{"compound": "orthorhombic Al5CuY6", "space_group": "Cmmm", "method": "DFT-r2SCAN", "Re ε_r at 633 nm wavelength": 0.49, "imaginary part of the dielectric constant at a wavelength of 633 nm": 28}
{"compound": "orthorhombic Ga2NiSc5", "space_group": "Pbam", "method": "DFT-r2SCAN", "Re ε_r at 633 nm wavelength": -1.9, "imaginary part of the dielectric constant at a wavelength of 633 nm": 15}
{"compound": "triclinic RhNi2Se4", "space_group": "P-1", "method": "DFT-r2SCAN", "Re ε_r at 633 nm wavelength": 2.2, "imaginary part of the dielectric constant at a wavelength of 633 nm": 19}
{"compound": "cubic GaRuMnTa", "space_group": "F-43m", "method": "DFT-r2SCAN", "Re ε_r at 633 nm wavelength": 10, "imaginary part of the dielectric constant at a wavelength of 633 nm": 21}
{"compound": "rhombohedral Cu3RhCa2", "space_group": "R-3m", "method": "DFT-r2SCAN", "Re ε_r at 633 nm wavelength": -8.4, "imaginary part of the dielectric constant at a wavelength of 633 nm": 23}
{"compound": "monoclinic TiHf3Si4", "space_group": "Pm", "method": "DFT-r2SCAN", "Re ε_r at 633 nm wavelength": 0.92, "imaginary part of the dielectric constant at a wavelength of 633 nm": 19}
{"compound": "ScRh3P2", "space_group": "C2/m", "method": "DFT-r2SCAN", "Re ε_r at 633 nm wavelength": 6.6, "imaginary part of the dielectric constant at a wavelength of 633 nm": 23}
{"compound": "hexagonal Sn2Ir3La", "space_group": "P6/mmm", "method": "DFT-r2SCAN", "Re ε_r at 633 nm wavelength": -3.9, "imaginary part of the dielectric constant at a wavelength of 633 nm": 18}
{"compound": "cubic BiCu3", "space_group": "Pm-3m", "method": "DFT-r2SCAN", "Re ε_r at 633 nm wavelength": -4.4, "imaginary part of the dielectric constant at a wavelength of 633 nm": 23}
{"compound": "monoclinic ZnZr2P", "space_group": "P21/m", "method": "DFT-r2SCAN", "Re ε_r at 633 nm wavelength": 4.6, "imaginary part of the dielectric constant at a wavelength of 633 nm": 17}
{"compound": "orthorhombic Zn3MgY4", "space_group": "Pmmm", "method": "DFT-r2SCAN", "Re ε_r at 633 nm wavelength": 0.90, "imaginary part of the dielectric constant at a wavelength of 633 nm": 19}
{"compound": "tetragonal Pt6PdHf", "space_group": "P4/mmm", "method": "DFT-r2SCAN", "Re ε_r at 633 nm wavelength": 4.3, "imaginary part of the dielectric constant at a wavelength of 633 nm": 23}
{"compound": "orthorhombic Sn5La3", "space_group": "Cmcm", "method": "DFT-r2SCAN", "Re ε_r at 633 nm wavelength": 2.7, "imaginary part of the dielectric constant at a wavelength of 633 nm": 25}
{"compound": "orthorhombic PdIrNb", "space_group": "Cmcm", "method": "DFT-r2SCAN", "Re ε_r at 633 nm wavelength": 13, "imaginary part of the dielectric constant at a wavelength of 633 nm": 30}
{"compound": "orthorhombic GaLaSrGe", "space_group": "Amm2", "method": "DFT-r2SCAN", "Re ε_r at 633 nm wavelength": 7.7, "imaginary part of the dielectric constant at a wavelength of 633 nm": 15}
{"compound": "orthorhombic Pt5La3Si", "space_group": "Imma", "method": "DFT-r2SCAN", "Re ε_r at 633 nm wavelength": 2.0, "imaginary part of the dielectric constant at a wavelength of 633 nm": 19}
{"compound": "ScMg2Pt3", "space_group": "P4/mmm", "method": "DFT-r2SCAN", "Re ε_r at 633 nm wavelength": -11, "imaginary part of the dielectric constant at a wavelength of 633 nm": 16}
{"compound": "orthorhombic RhPrGe", "space_group": "Pnma", "method": "DFT-r2SCAN", "Re ε_r at 633 nm wavelength": 3.5, "imaginary part of the dielectric constant at a wavelength of 633 nm": 14}
{"compound": "monoclinic TiHf2N2", "space_group": "C2/m", "method": "DFT-r2SCAN", "Re ε_r at 633 nm wavelength": -0.05, "imaginary part of the dielectric constant at a wavelength of 633 nm": 18}
{"compound": "monoclinic CuNi4La2B4", "space_group": "C2/m", "method": "DFT-r2SCAN", "Re ε_r at 633 nm wavelength": 2.9, "imaginary part of the dielectric constant at a wavelength of 633 nm": 20}
{"compound": "monoclinic Ga2Zn3Ca2", "space_group": "C2/m", "method": "DFT-r2SCAN", "Re ε_r at 633 nm wavelength": -11, "imaginary part of the dielectric constant at a wavelength of 633 nm": 20}
{"compound": "orthorhombic AuWNb14", "space_group": "Cmmm", "method": "DFT-r2SCAN", "Re ε_r at 633 nm wavelength": -9.3, "imaginary part of the dielectric constant at a wavelength of 633 nm": 25}
{"compound": "orthorhombic ZnPt2Y6", "space_group": "Immm", "method": "DFT-r2SCAN", "Re ε_r at 633 nm wavelength": -3.3, "imaginary part of the dielectric constant at a wavelength of 633 nm": 18}
{"compound": "tetragonal Fe4NbSi2", "space_group": "P42/mnm", "method": "DFT-r2SCAN", "Re ε_r at 633 nm wavelength": 2.7, "imaginary part of the dielectric constant at a wavelength of 633 nm": 24}